Relaxed structures from a DFT study of Ge on In's site in InAl3P4 (P-43m)

They can include metastable forms and reference structures, such as a clean host or a free molecule. Learned potentials proposed many of the starting structures, and made any amorphous part.

A periodic cell (Al18GeIn5P24, charge +1), relaxed in r2SCAN with forces of up to 0.11 eV/Å left:
48
Lattice="-5.5794 -5.5794 5.5794 -5.5794 5.5794 5.5794 -5.5794 0 -11.1589" pbc="T T T"
Al -8.349 0.044 -8.379
P -7.055 1.486 -7.012
Al -8.382 -2.802 -5.618
In -5.598 0.002 -5.554
Al -8.385 2.822 -5.544
P -9.795 -4.211 -4.226
P -7.064 -1.489 -4.128
P -12.63 -1.443 -4.104
P -9.7 1.447 -4.126
Al -11.186 -2.808 -2.804
Al -8.365 -0.012 -2.787
Al -2.772 -0.025 -2.77
Al -11.121 2.824 -2.818
Al -5.573 2.777 -2.783
P -7.054 -4.134 -1.489
P -9.696 -1.497 -1.485
P -4.146 -1.443 -1.454
P -12.6 1.491 -1.497
P -15.371 -1.347 -1.364
P -7.033 1.443 -1.449
P -9.71 4.141 -1.444
Al -8.367 -2.814 -0.002
In -11.146 0.001 -0.046
In -5.588 0 0.04
Al -8.367 2.787 -0.003
P -12.588 -1.444 1.447
P -1.365 -1.349 1.358
P -9.701 1.445 1.443
P -7.026 4.141 1.439
P -9.684 -4.137 1.481
P -7.037 -1.496 1.479
P -4.135 1.49 1.49
Al -5.549 -2.809 2.798
Al -13.963 -0.027 2.765
Al -8.37 -0.012 2.782
Al -11.161 2.777 2.778
Al -5.611 2.825 2.812
P -9.674 -1.486 4.123
P -4.105 -1.442 4.096
P -7.036 1.449 4.117
P -6.939 -4.212 4.222
In -11.143 0.003 5.545
Al -8.35 2.822 5.536
Ge -5.58 -5.571 5.577
Al -8.354 -2.802 5.611
In -5.58 0.001 5.574
P -9.681 1.485 7.004
Al -8.385 0.043 8.372

A periodic cell (Al18GeIn5P24, charge -1), relaxed in r2SCAN:
48
Lattice="-5.5794 -5.5794 5.5794 -5.5794 5.5794 5.5794 -5.5794 0 -11.1589" pbc="T T T"
Al -8.347 0.018 -8.385
P -9.684 -1.434 -7.039
P -7.027 1.46 -7.027
Ge -11.145 -5.568 -5.575
Al -8.377 -2.793 -5.579
In -11.146 0.012 -5.579
In -5.571 0.001 -5.583
Al -8.364 2.809 -5.578
P -9.705 -4.106 -4.119
P -12.61 -1.43 -4.114
P -7.035 -1.447 -4.125
P -9.687 1.464 -4.12
P -12.594 4.135 -4.122
Al -11.158 -2.794 -2.8
Al -5.583 -2.776 -2.781
Al -13.949 0.021 -2.767
Al -8.357 0.007 -2.784
Al -2.761 0.021 -2.769
Al -11.149 2.809 -2.796
P -9.696 -1.451 -1.465
P -4.107 -1.449 -1.461
P -12.596 1.476 -1.451
P -7.019 1.461 -1.45
P -9.688 4.133 -1.452
P -7.033 -4.117 -1.445
P -15.27 -1.447 -1.446
Al -8.36 -2.77 0.006
In -11.153 0 0
In -5.565 -0.002 0.006
Al -8.362 2.795 0.007
P -9.688 -4.118 1.454
P -12.609 -1.443 1.47
P -7.024 -1.447 1.475
P -9.703 1.461 1.466
P -4.125 1.475 1.465
P -7.031 4.133 1.461
Al -11.142 -2.78 2.79
Al -5.564 -2.794 2.809
Al -13.96 0.02 2.777
Al -8.364 0.006 2.797
Al -5.566 2.816 2.809
P -7.017 -4.109 4.142
P -9.687 -1.452 4.132
P -7.031 1.468 4.129
Al -8.345 -2.791 5.593
In -11.146 0.001 5.587
Al -8.35 2.811 5.592
P -9.692 1.462 7.035

A periodic cell (Al18GeIn5P24, atomic moments summing to 0.4 μB), relaxed in r2SCAN with forces of up to 0.10 eV/Å left:
48
Lattice="-5.5794 -5.5794 5.5794 -5.5794 5.5794 5.5794 -5.5794 0 -11.1589" pbc="T T T"
Al -8.345 0.03 -8.388
P -7.036 1.471 -7.029
Al -8.378 -2.802 -5.612
In -5.579 -0.008 -5.58
Al -8.375 2.811 -5.571
P -9.76 -4.176 -4.198
P -7.047 -1.472 -4.139
P -9.692 1.454 -4.132
Al -11.169 -2.805 -2.815
Al -8.362 -0.011 -2.797
Al -2.766 -0.011 -2.778
Al -11.135 2.813 -2.819
Al -5.566 2.78 -2.794
P -7.039 -4.135 -1.481
P -9.694 -1.48 -1.482
P -4.126 -1.456 -1.47
P -7.03 1.444 -1.46
P -12.599 1.478 -1.489
P -9.694 4.129 -1.464
Al -8.362 -2.803 -0.01
In -11.152 -0.006 -0.034
In -5.573 -0.008 0.01
Al -8.363 2.786 -0.008
P -12.598 -1.454 1.449
P -1.394 -1.393 1.39
P -9.698 1.443 1.442
P -7.028 4.132 1.441
P -9.685 -4.135 1.46
P -7.03 -1.478 1.462
P -4.127 1.476 1.468
Al -5.557 -2.809 2.792
Al -13.959 -0.01 2.757
Al -8.362 -0.01 2.778
Al -11.161 2.782 2.772
Al -5.589 2.815 2.798
P -9.676 -1.476 4.115
P -4.104 -1.446 4.095
P -7.028 1.453 4.113
P -6.97 -4.176 4.181
Al -8.347 2.811 5.55
Al -8.349 -2.802 5.593
In -11.142 -0.008 5.554
In -5.568 0.003 5.568
P -7.039 -1.443 7.039
P -9.687 1.471 7.005
Al -8.379 0.03 8.366
P -9.747 -1.396 9.747
Ge -11.152 -0.002 11.147

A periodic cell (Al18GeIn5P24, charge -1), relaxed in r2SCAN with forces of up to 0.14 eV/Å left:
48
Lattice="-5.5794 -5.5794 5.5794 -5.5794 5.5794 5.5794 -5.5794 0 -11.1589" pbc="T T T"
P -6.993 -1.401 -9.704
Al -8.337 0.047 -8.359
P -9.655 -1.445 -7.041
P -7.03 1.504 -7.008
In -11.152 -0.026 -5.58
In -5.591 -0.001 -5.576
Al -8.422 -2.839 -5.516
Al -8.368 2.828 -5.539
P -9.824 -4.222 -4.238
P -7.045 -1.456 -4.118
P -12.615 -1.437 -4.078
P -9.7 1.457 -4.117
Al -11.096 -2.834 -2.835
Al -5.589 -2.785 -2.789
Al -13.95 0.043 -2.761
Al -8.361 0.003 -2.78
Al -2.764 -0.002 -2.762
Al -11.127 2.826 -2.788
P -7.043 -4.115 -1.46
P -9.69 -1.459 -1.457
P -4.141 -1.451 -1.454
P -12.601 1.501 -1.454
P -9.681 4.151 -1.455
P -15.29 -1.4 -1.403
P -7.03 1.463 -1.448
Al -8.368 -2.791 0.009
In -11.162 -0.002 -0.02
In -5.584 -0.007 0.011
Al -8.368 2.803 -0.001
P -7.026 4.133 1.439
P -9.702 -4.128 1.464
P -7.023 -1.476 1.479
P -12.606 -1.426 1.483
P -9.701 1.452 1.455
P -4.135 1.458 1.469
Al -14.008 0.082 2.731
Al -11.147 -2.781 2.795
Al -5.534 -2.794 2.816
Al -8.361 -0.012 2.796
Al -5.584 2.818 2.819
P -9.674 -1.475 4.142
P -7.026 1.43 4.13
P -6.984 -4.127 4.176
Ge -6.326 4.834 4.842
Al -8.341 -2.792 5.63
In -11.158 -0.002 5.559
Al -8.34 2.819 5.571
P -9.698 1.458 7.018

A periodic cell (Al36GeIn11P48, charge +1), relaxed in r2SCAN:
96
Lattice="5.5794 11.1589 5.5794 5.5794 5.5794 -11.1589 -5.5794 11.1589 -5.5794" pbc="T T T"
Al 0.04 13.97 -13.962
P 1.457 15.29 -12.6
In -0.001 11.175 -11.155
Al 2.789 19.527 -11.16
Al 2.802 8.366 -11.122
Al 2.797 13.951 -11.149
In 0.003 16.754 -11.148
P 4.13 9.722 -9.705
P 1.458 12.626 -9.694
P -1.452 15.29 -9.705
P 4.124 15.298 -9.7
P 1.462 18.205 -9.697
P 4.127 20.863 -9.706
Al 2.802 5.619 -8.381
Al -0.012 8.386 -8.357
Al 5.552 8.364 -8.382
Al -2.803 11.198 -8.357
Al 2.788 11.166 -8.362
Al 0.006 13.967 -8.365
Al 5.575 13.955 -8.375
Al 2.785 16.744 -8.36
Al 5.581 19.53 -8.365
Al 2.796 22.323 -8.377
P 7.032 9.681 -7.055
P 4.132 23.804 -7.07
P 4.122 7.048 -7.031
P 1.454 9.71 -7.033
P -1.452 12.626 -7.037
P 4.12 12.63 -7.039
P 1.451 15.298 -7.016
P 7.023 15.296 -7.032
P 4.111 18.214 -7.034
P 7.05 20.846 -7.022
P 1.459 20.875 -7.036
Al 2.803 2.807 -5.592
In 0.004 5.596 -5.581
Al 2.794 8.388 -5.573
In 0.012 11.175 -5.577
In 5.595 11.176 -5.597
Al -2.801 13.945 -5.608
Al 2.79 13.958 -5.574
Al 8.385 13.971 -5.616
In -0.016 16.755 -5.564
In 5.565 16.756 -5.579
Al 2.776 19.538 -5.57
Al -2.803 8.389 -5.538
P -4.207 12.535 -4.209
P 9.794 15.378 -4.213
P 1.466 7.046 -4.122
P -1.441 9.712 -4.124
P 4.144 9.72 -4.13
P 1.462 12.625 -4.116
P 7.071 12.646 -4.136
P -1.475 15.262 -4.126
P 4.123 15.296 -4.121
P 1.443 18.225 -4.087
P 7.024 18.208 -4.117
P 4.096 20.878 -4.105
Al 0.035 2.786 -2.778
Al -2.779 5.568 -2.78
Al 2.798 5.587 -2.792
Al 0.01 8.373 -2.784
Al 5.585 8.379 -2.788
Al -2.8 11.129 -2.8
Al 2.8 11.164 -2.794
Al -0.002 13.948 -2.79
Al 5.588 13.959 -2.803
Al 2.782 16.743 -2.783
Al -0.036 19.553 -2.772
P 1.454 4.142 -1.451
P -1.462 7.048 -1.462
P 4.12 7.05 -1.459
P 1.459 9.718 -1.457
P -1.48 12.617 -1.48
P 4.125 12.634 -1.468
P 1.453 15.283 -1.453
P 7.054 15.299 -1.483
P -1.464 18.188 -1.464
P 4.089 18.226 -1.448
P 1.368 20.958 -1.364
Ge 0.001 0.009 0.002
In 0.001 5.605 0
Al 2.784 8.375 -0.004
In 0 11.17 0
In 5.579 11.176 -0.014
Al 2.793 13.95 0.002
In -0.001 16.738 -0.001
P 4.126 9.716 1.442
P 7.042 12.629 1.443
P 1.463 7.045 1.464
P 1.479 12.619 1.48
P 4.138 15.266 1.469
P 1.462 18.184 1.463
Al 2.781 5.568 2.782
Al 2.802 11.132 2.802
P 4.209 12.54 4.21

A periodic cell (Al36GeIn11P48, charge -1), relaxed in r2SCAN:
96
Lattice="5.5794 11.1589 5.5794 5.5794 5.5794 -11.1589 -5.5794 11.1589 -5.5794" pbc="T T T"
P 1.451 15.292 -12.624
P 4.118 23.8 -12.619
Al 2.821 8.35 -11.154
Al 2.78 13.951 -11.166
In 5.577 16.745 -11.16
In -0.007 16.753 -11.174
Al 2.788 19.535 -11.164
Ge 5.589 27.831 -11.146
P 4.121 9.719 -9.7
P 1.453 12.617 -9.709
P 7.04 12.615 -9.695
P -1.455 15.291 -9.715
P 4.124 15.281 -9.708
P 1.46 18.2 -9.7
P 4.131 20.866 -9.707
Al 5.578 8.359 -8.394
Al 2.783 11.162 -8.37
Al 0 13.949 -8.38
Al 5.583 13.953 -8.364
Al 2.791 16.735 -8.368
Al 5.591 19.532 -8.366
Al 2.794 22.319 -8.366
Al 5.559 25.122 -8.374
P -1.466 12.634 -7.051
P 4.107 7.053 -7.044
P 1.445 9.711 -7.033
P 7.026 9.698 -7.045
P 4.119 12.619 -7.036
P 1.455 15.28 -7.04
P 7.038 15.288 -7.031
P 4.119 18.204 -7.038
P 7.062 20.846 -7.032
P 1.455 20.868 -7.029
P 4.131 23.775 -7.039
Al 2.779 8.37 -5.578
In -0.017 11.174 -5.586
In 5.582 11.158 -5.574
Al -2.816 13.939 -5.58
Al 2.792 13.952 -5.577
Al 8.373 13.968 -5.554
In 0.005 16.738 -5.576
In 5.59 16.753 -5.574
Al 2.792 19.536 -5.567
In 5.584 22.304 -5.594
P -4.161 12.62 -4.161
P 1.449 7.038 -4.125
P -1.464 9.713 -4.128
P 4.119 9.702 -4.123
P 1.457 12.62 -4.119
P 7.037 12.615 -4.122
P -1.466 15.277 -4.134
P 4.129 15.289 -4.124
P 9.666 15.298 -4.089
P 1.458 18.194 -4.121
P 7.032 18.213 -4.111
P 4.121 20.88 -4.125
Al 0.004 2.769 -2.759
Al 2.788 5.583 -2.795
Al -0.008 8.372 -2.797
Al 5.581 8.373 -2.786
Al -2.819 11.177 -2.818
Al 2.789 11.156 -2.787
Al -0.006 13.956 -2.791
Al 5.591 13.957 -2.787
Al -2.783 16.733 -2.783
Al 2.792 16.739 -2.785
Al 8.361 16.741 -2.79
Al 0.024 19.546 -2.786
Al 5.562 19.534 -2.787
Al 2.788 22.32 -2.796
P 1.459 4.139 -1.46
P -1.465 7.041 -1.464
P 4.122 7.04 -1.458
P 1.45 9.702 -1.454
P -1.468 12.617 -1.468
P 4.121 12.624 -1.46
P 7.033 15.302 -1.457
P 1.487 20.877 -1.493
P 1.453 15.285 -1.447
P 4.12 18.195 -1.448
In -0.002 5.585 -0.003
Al 2.792 8.372 0.005
In 5.584 11.173 0.011
Al 2.793 13.951 0.013
Al 8.37 13.954 -0.017
In 5.565 16.724 0.007
In 0 16.766 0.001
Al 2.784 19.545 -0.021
P 4.127 9.707 1.458
P 1.466 12.605 1.467
P 7.048 12.631 1.453
P 4.127 15.266 1.484
P 1.462 18.216 1.46
Al 2.822 11.167 2.821
Al 2.785 16.732 2.786
P 4.168 12.598 4.168

A periodic cell (Al36GeIn11P48, atomic moments summing to 0.4 μB), relaxed in r2SCAN:
96
Lattice="5.5794 11.1589 5.5794 5.5794 5.5794 -11.1589 -5.5794 11.1589 -5.5794" pbc="T T T"
Al 0.008 13.973 -13.958
P 1.454 15.296 -12.611
In 0.003 11.165 -11.163
Al 2.79 13.957 -11.157
In -0.001 16.759 -11.16
Al 2.79 19.535 -11.162
Al 2.812 8.363 -11.138
P 4.126 9.726 -9.703
P 1.456 12.627 -9.701
P -1.454 15.296 -9.71
P 4.125 15.295 -9.703
P 1.462 18.209 -9.698
P 4.129 20.869 -9.706
Al 2.795 5.601 -8.376
Al -0.013 8.385 -8.363
Al 5.565 8.364 -8.39
Al -2.798 11.181 -8.364
Al 2.786 11.17 -8.366
Al 0.003 13.963 -8.373
Al 5.581 13.959 -8.369
Al 2.788 16.745 -8.364
Al 5.588 19.536 -8.366
Al 2.795 22.326 -8.372
P 7.03 9.693 -7.051
P 4.132 23.794 -7.054
P 4.115 7.055 -7.038
P 1.449 9.716 -7.033
P -1.459 12.633 -7.045
P 4.121 12.631 -7.038
P 1.453 15.295 -7.028
P 7.032 15.297 -7.029
P 4.115 18.215 -7.037
P 1.458 20.876 -7.032
P 7.056 20.852 -7.027
Al 2.796 2.806 -5.594
In -0.005 5.586 -5.577
Al -2.8 8.394 -5.571
Al 2.786 8.384 -5.576
In -0.001 11.181 -5.581
In 5.589 11.172 -5.588
Al -2.81 13.943 -5.594
Al 2.792 13.96 -5.575
Al 8.383 13.977 -5.582
In -0.008 16.751 -5.57
In 5.576 16.76 -5.577
Al 2.784 19.541 -5.569
P -4.185 12.579 -4.186
P 9.735 15.347 -4.153
P 1.458 7.048 -4.123
P -1.452 9.718 -4.127
P 4.132 9.716 -4.128
P 1.46 12.629 -4.116
P 7.055 12.634 -4.129
P -1.472 15.273 -4.13
P 4.127 15.297 -4.122
P 1.45 18.213 -4.104
P 7.03 18.212 -4.114
P 4.109 20.884 -4.115
Al 0.021 2.783 -2.767
Al -2.787 5.577 -2.788
Al 2.793 5.59 -2.793
Al 0.001 8.378 -2.79
Al 5.583 8.381 -2.787
Al -2.81 11.156 -2.809
Al 2.795 11.165 -2.791
Al -0.004 13.957 -2.789
Al 5.589 13.961 -2.795
Al -2.789 16.735 -2.789
Al 2.787 16.746 -2.784
Al -0.003 19.557 -2.776
P 1.457 4.145 -1.454
P -1.464 7.05 -1.464
P 4.121 7.051 -1.459
P 1.456 9.716 -1.456
P -1.475 12.621 -1.474
P 4.122 12.635 -1.463
P 1.454 15.289 -1.45
P 7.043 15.305 -1.47
P -1.461 18.211 -1.461
P 4.105 18.216 -1.449
P 1.427 20.927 -1.424
In 0 5.602 -0.002
Al 2.788 8.379 0.001
In -0.001 11.172 -0.001
In 5.582 11.18 -0.003
Al 2.793 13.956 0.008
In -0.001 16.756 0
Ge 0.002 22.304 0.003
P 7.046 12.634 1.449
P 1.464 7.045 1.464
P 4.129 9.717 1.45
P 1.474 12.615 1.474
P 4.133 15.271 1.476
P 1.46 18.206 1.461
Al 2.813 11.154 2.812
P 4.186 12.579 4.187

A periodic cell (Al18GeIn5P24, charge +1), relaxed in HSE06:
48
Lattice="-5.5794 -5.5794 5.5794 -5.5794 5.5794 5.5794 -5.5794 0 -11.1589" pbc="T T T"
Al -8.355 0.047 -8.374
P -7.048 1.48 -7.011
Al -8.378 -2.801 -5.618
In -5.588 -0.005 -5.559
Al -8.384 2.817 -5.547
P -9.793 -4.208 -4.219
P -7.061 -1.481 -4.132
P -12.627 -1.44 -4.109
P -9.698 1.451 -4.123
Al -11.188 -2.802 -2.801
Al -8.365 -0.011 -2.787
Al -2.781 -0.027 -2.776
Al -11.126 2.819 -2.815
Al -5.574 2.779 -2.78
P -7.045 -4.134 -1.482
P -9.699 -1.49 -1.48
P -4.141 -1.452 -1.455
P -12.599 1.482 -1.489
P -9.706 4.137 -1.454
P -15.368 -1.348 -1.368
P -7.038 1.447 -1.448
Al -8.368 -2.812 -0.003
In -11.146 -0.004 -0.034
In -5.59 -0.004 0.026
Al -8.368 2.791 -0.001
P -12.596 -1.45 1.449
P -1.367 -1.346 1.361
P -9.7 1.446 1.443
P -7.026 4.139 1.446
P -9.689 -4.133 1.478
P -7.037 -1.491 1.474
P -4.139 1.481 1.483
Al -5.547 -2.802 2.795
Al -13.955 -0.024 2.77
Al -8.37 -0.01 2.78
Al -11.163 2.779 2.773
Al -5.61 2.819 2.808
P -9.671 -1.486 4.123
P -4.106 -1.442 4.103
P -7.037 1.45 4.118
P -6.947 -4.207 4.212
In -11.141 -0.006 5.549
Al -8.351 2.817 5.541
Ge -5.58 -5.566 5.575
Al -8.358 -2.801 5.615
In -5.576 0.006 5.576
P -9.687 1.48 7.005
Al -8.381 0.046 8.368

A periodic cell (Al18GeIn5P24, charge -1), relaxed in HSE06:
48
Lattice="-5.5794 -5.5794 5.5794 -5.5794 5.5794 5.5794 -5.5794 0 -11.1589" pbc="T T T"
Al -8.335 0.013 -8.382
P -9.686 -1.434 -7.04
P -7.022 1.466 -7.025
Ge -11.148 -5.568 -5.577
Al -8.377 -2.791 -5.577
In -11.147 0.015 -5.576
In -5.567 0.004 -5.58
Al -8.372 2.81 -5.584
P -9.707 -4.118 -4.128
P -12.608 -1.433 -4.112
P -7.029 -1.448 -4.124
P -9.694 1.471 -4.118
P -12.592 4.137 -4.135
Al -11.15 -2.796 -2.803
Al -5.573 -2.779 -2.787
Al -13.958 0.014 -2.768
Al -8.364 0.005 -2.791
Al -2.766 0.022 -2.765
Al -11.157 2.816 -2.797
P -9.699 -1.447 -1.457
P -4.114 -1.448 -1.453
P -12.602 1.474 -1.456
P -7.026 1.454 -1.452
P -9.686 4.131 -1.451
P -7.027 -4.111 -1.45
P -15.284 -1.445 -1.444
Al -8.363 -2.776 0.006
In -11.158 0.003 0.002
In -5.561 0.005 0.012
Al -8.353 2.801 0.009
P -9.694 -4.114 1.462
P -12.611 -1.45 1.469
P -7.022 -1.45 1.469
P -9.694 1.458 1.459
P -4.112 1.471 1.467
P -7.025 4.14 1.465
Al -11.145 -2.777 2.8
Al -5.572 -2.797 2.815
Al -13.956 0.023 2.779
Al -8.355 0.008 2.797
Al -5.562 2.811 2.804
P -7.018 -4.12 4.145
P -9.684 -1.446 4.134
P -7.025 1.468 4.131
Al -8.342 -2.791 5.589
In -11.148 0.006 5.582
Al -8.351 2.807 5.593
P -9.699 1.463 7.036

A periodic cell (Al18GeIn5P24, net moment 1 μB), relaxed in HSE06:
48
Lattice="-5.5794 -5.5794 5.5794 -5.5794 5.5794 5.5794 -5.5794 0 -11.1589" pbc="T T T"
P -7.042 1.467 -7.026
Al -8.385 -2.802 -5.599
In -5.586 0.001 -5.569
Al -8.381 2.811 -5.573
P -9.757 -4.167 -4.179
P -7.052 -1.47 -4.131
P -9.701 1.455 -4.13
Al -11.174 -2.804 -2.81
Al -5.583 -2.79 -2.796
Al -8.366 -0.001 -2.793
Al -2.771 -0.004 -2.775
Al -11.145 2.813 -2.811
P -7.048 -4.126 -1.474
P -9.702 -1.473 -1.481
P -4.13 -1.447 -1.457
P -12.604 1.476 -1.476
P -7.03 1.452 -1.455
P -9.707 4.135 -1.452
Al -8.369 -2.792 -0.004
In -11.152 -0.003 -0.026
In -5.582 -0.004 0.016
Al -8.367 2.792 -0.003
P -12.607 -1.446 1.448
P -1.403 -1.401 1.399
P -9.707 1.452 1.447
P -7.027 4.137 1.444
P -9.69 -4.127 1.464
P -7.035 -1.473 1.472
P -4.131 1.475 1.467
Al -11.154 -2.79 2.787
Al -5.564 -2.805 2.802
Al -13.967 -0.004 2.767
Al -8.37 0 2.785
Al -2.771 0.024 2.769
Al -5.59 2.813 2.802
P -9.684 -1.47 4.122
P -4.109 -1.442 4.105
P -7.035 1.456 4.122
P -6.982 -4.169 4.175
Ge -5.578 -5.574 5.576
Al -8.352 -2.801 5.592
In -11.149 0.002 5.556
In -5.577 0.003 5.573
Al -8.355 2.81 5.564
P -7.045 -1.441 7.043
P -9.695 1.466 7.018
Al -8.385 0.023 8.38
P -9.752 -1.402 9.749

A periodic cell (Al18GeIn5P24, charge +1), relaxed in DD-RSH-CAM:
48
Lattice="-5.5794 -5.5794 5.5794 -5.5794 5.5794 5.5794 -5.5794 0 -11.1589" pbc="T T T"
Al -8.355 0.048 -8.374
P -7.051 1.482 -7.012
Al -8.379 -2.802 -5.617
In -5.589 -0.005 -5.559
Al -8.384 2.818 -5.546
P -9.793 -4.208 -4.22
P -7.064 -1.484 -4.13
P -12.63 -1.442 -4.106
P -9.696 1.453 -4.121
Al -11.188 -2.803 -2.802
Al -8.366 -0.011 -2.787
Al -2.781 -0.026 -2.775
Al -11.126 2.82 -2.816
Al -5.574 2.778 -2.78
P -7.048 -4.132 -1.484
P -9.697 -1.493 -1.483
P -4.139 -1.454 -1.457
P -12.601 1.485 -1.492
P -9.704 4.135 -1.456
P -15.365 -1.35 -1.371
P -7.04 1.449 -1.449
Al -8.369 -2.812 -0.003
In -11.146 -0.004 -0.036
In -5.59 -0.004 0.027
Al -8.368 2.792 -0.002
P -1.368 -1.345 1.362
P -9.698 1.448 1.444
P -7.028 4.138 1.447
P -9.686 -4.132 1.48
P -12.597 -1.451 1.451
P -7.04 -1.494 1.478
P -4.137 1.484 1.486
Al -5.547 -2.803 2.796
Al -13.956 -0.024 2.769
Al -8.37 -0.01 2.78
Al -11.163 2.779 2.773
Al -5.611 2.82 2.809
P -9.668 -1.489 4.12
P -4.103 -1.445 4.1
P -7.039 1.452 4.117
P -6.947 -4.207 4.213
In -11.141 -0.006 5.548
Al -8.35 2.819 5.541
Ge -5.579 -5.569 5.574
Al -8.357 -2.801 5.615
In -5.575 0.006 5.575
P -9.684 1.483 7.006
Al -8.382 0.047 8.368

A periodic cell (Al18GeIn5P24, charge -1), relaxed in DD-RSH-CAM with forces of up to 0.10 eV/Å left:
48
Lattice="-5.5794 -5.5794 5.5794 -5.5794 5.5794 5.5794 -5.5794 0 -11.1589" pbc="T T T"
Al -8.332 0.017 -8.385
P -9.681 -1.435 -7.046
P -7.025 1.468 -7.023
Ge -11.148 -5.566 -5.577
Al -8.379 -2.794 -5.58
In -11.147 0.015 -5.577
In -5.568 0.004 -5.576
Al -8.374 2.812 -5.582
P -9.714 -4.125 -4.135
P -7.036 -1.452 -4.122
P -12.612 -1.433 -4.107
P -9.692 1.472 -4.117
P -12.585 4.144 -4.142
Al -11.153 -2.799 -2.805
Al -5.575 -2.778 -2.787
Al -13.96 0.018 -2.765
Al -8.364 0.005 -2.789
Al -2.765 0.018 -2.764
Al -11.155 2.817 -2.799
P -7.032 -4.109 -1.454
P -9.697 -1.453 -1.464
P -4.113 -1.45 -1.454
P -12.602 1.478 -1.459
P -7.026 1.457 -1.453
P -9.686 4.13 -1.452
P -15.291 -1.438 -1.437
Al -8.362 -2.775 0.006
In -11.155 0.002 -0.001
In -5.564 0.004 0.014
Al -8.353 2.802 0.009
P -9.689 -4.112 1.466
P -12.612 -1.451 1.469
P -7.025 -1.455 1.476
P -9.694 1.461 1.46
P -4.113 1.474 1.471
P -7.025 4.141 1.466
Al -11.144 -2.775 2.8
Al -5.568 -2.8 2.816
Al -13.957 0.02 2.778
Al -8.357 0.009 2.796
Al -5.565 2.813 2.807
P -9.676 -1.451 4.132
P -7.027 1.47 4.129
P -7.012 -4.127 4.151
Al -8.34 -2.794 5.593
In -11.147 0.005 5.578
Al -8.35 2.808 5.591
P -9.697 1.466 7.035

A periodic cell (Al18GeIn5P24, net moment 1 μB), relaxed in DD-RSH-CAM:
48
Lattice="-5.5794 -5.5794 5.5794 -5.5794 5.5794 5.5794 -5.5794 0 -11.1589" pbc="T T T"
Al -8.346 0.036 -8.383
P -7.047 1.478 -7.016
Al -8.384 -2.805 -5.612
In -5.587 -0.005 -5.571
Al -8.387 2.818 -5.562
P -9.777 -4.183 -4.203
P -7.061 -1.472 -4.134
P -9.697 1.456 -4.122
Al -11.181 -2.809 -2.81
Al -8.369 -0.008 -2.789
Al -2.771 -0.009 -2.766
Al -11.14 2.82 -2.817
Al -5.57 2.785 -2.783
P -7.047 -4.13 -1.479
P -9.702 -1.483 -1.479
P -4.134 -1.457 -1.465
P -7.036 1.448 -1.454
P -12.603 1.481 -1.488
P -9.701 4.134 -1.461
P -15.343 -1.376 -1.393
Al -8.368 -2.801 -0.004
In -11.154 -0.003 -0.029
In -5.578 -0.004 0.018
Al -8.368 2.795 -0.004
P -1.388 -1.376 1.382
P -9.7 1.449 1.446
P -9.689 -4.132 1.471
P -12.602 -1.453 1.457
P -7.034 -1.481 1.471
P -4.135 1.48 1.483
P -7.036 4.136 1.451
Al -5.557 -2.81 2.801
Al -13.966 -0.008 2.759
Al -8.368 -0.008 2.78
Al -11.168 2.786 2.774
Al -5.597 2.823 2.809
P -9.675 -1.474 4.124
P -4.107 -1.441 4.099
P -7.039 1.456 4.113
P -6.965 -4.182 4.199
Ge -5.578 -5.572 5.573
Al -8.355 -2.805 5.606
In -11.148 -0.006 5.558
In -5.577 0.011 5.573
Al -8.347 2.817 5.554
P -7.048 -1.44 7.048
P -9.691 1.478 7.006
Al -8.389 0.038 8.372
